Computed values

SOGGA run on TiTaMoRu3 (P3m1) finished: DOS within ~0.2 eV of E_F = 1.221 states/eV per atom